{"formula": "Sr2MnSi2O7", "sg": "P-421m", "xc": "r²SCAN+U+rVV10", "magnetic moment [μB per atom]": 0.00}
{"formula": "trigonal C2 Se1 U2", "sg": "P-3m1", "xc": "r²SCAN+rVV10", "magnetic moment [μB per atom]": 0.00}
{"formula": "tetragonal Co4 Pd3", "sg": "I4/mmm", "xc": "r2SCAN meta-GGA", "magnetic moment [μB per atom]": 1.24}
{"formula": "tetragonal Ge1 Pd5 Sb1", "sg": "P4/mmm", "xc": "r2SCAN meta-GGA", "magnetic moment [μB per atom]": 0.00}
{"formula": "cubic MnV2O4", "xc": "r2SCAN meta-GGA", "remark": "the magnetic order is undecided", "magnetic moment [μB per atom]": 0.43, "measured": "saturation moment per atom 0.3 μB (spinel, 4.2 K)"}
{"formula": "Sc2OsGa", "sg": "P4/mmm", "xc": "r2SCAN meta-GGA", "magnetic moment [μB per atom]": 0.00}
{"formula": "Cu7Si", "sg": "Fm-3m", "xc": "r²SCAN+rVV10", "magnetic moment [μB per atom]": 0.00}
{"formula": "cubic Ca1 H6 Ir1 Na1", "sg": "F-43m", "xc": "r2SCAN meta-GGA", "magnetic moment [μB per atom]": 0.00}
{"formula": "BaIn", "sg": "Pm-3m", "xc": "r2SCAN meta-GGA", "magnetic moment [μB per atom]": 0.00}
{"formula": "tetragonal Ag1 Al1 Te4 Zn2", "sg": "I-42m", "xc": "HSE06+D3", "magnetic moment [μB per atom]": 0.00}
{"formula": "orthorhombic Al1 Ge1 Y1", "sg": "Cmcm", "xc": "r2SCAN meta-GGA", "magnetic moment [μB per atom]": 0.00}
{"formula": "Sr4ZrO6", "sg": "R-3c", "xc": "r2SCAN meta-GGA", "magnetic moment [μB per atom]": 0.00}
{"formula": "rhombohedral In1 S2 Y1", "sg": "R-3m", "xc": "r²SCAN+rVV10", "magnetic moment [μB per atom]": 0.00}
{"formula": "tetragonal Cu1 In3 P2 S2", "sg": "P-4m2", "xc": "r2SCAN meta-GGA", "magnetic moment [μB per atom]": 0.00}
{"formula": "V15RuP64", "sg": "C2", "xc": "r2SCAN meta-GGA", "magnetic moment [μB per atom]": 0.04}
{"formula": "double perovskite Sr2CrMoO6", "sg": "Fm-3m", "xc": "r2SCAN meta-GGA", "magnetic moment [μB per atom]": 0.20}